Simulation summary

According to DFT-r2SCAN, Sn$_{2}$Zn$_{2}$Au$_{4}$Ca$_{3}$ (P$\bar{3}$m1) has a n(Au 5d) per atom summed over filled states of 9.8, a gold 5d band centre (filled states only, Fermi level at zero) of -4.93 eV, a n(Zn 3d) per atom summed over filled states of 10, a zinc 3d band centre (filled states only, Fermi level at zero) of -7.45 eV, a n(Sn 5s) per atom summed over filled states of 1.7 and a tin 5s band centre (filled states only, Fermi level at zero) of -7.30 eV. At the DFT-r2SCAN level, CoNpGe$_{2}$ (Cmcm) shows a n(Ge 4s) per atom summed over filled states of 1.3, a germanium 4s band centre (filled states only, Fermi level at zero) of -8.94 eV, a n(Ge 4p) per atom summed over filled states of 2.7 and a germanium 4p band centre (filled states only, Fermi level at zero) of -3.25 eV. At the r2SCAN+rVV10 level, CrHf3S8 (R-3m) shows a n(Cr 3d) per atom summed over filled states of 4.7, a chromium 3d band centre (filled states only, Fermi level at zero) of -1.90 eV, a n(Hf 5d) per atom summed over filled states of 2.6, a n(S 3p) per atom summed over filled states of 4.5 and a sulfur 3p band centre (filled states only, Fermi level at zero) of -2.32 eV. According to DFT-r2SCAN, SnPt$_{2}$ (Pnma) has a n(Pt 5d) per atom summed over filled states of 9.1, a platinum 5d band centre (filled states only, Fermi level at zero) of -3.45 eV, a n(Sn 5s) per atom summed over filled states of 1.4, a tin 5s band centre (filled states only, Fermi level at zero) of -8.45 eV, a n(Sn 5p) per atom summed over filled states of 2.6 and a tin 5p band centre (filled states only, Fermi level at zero) of -4.73 eV.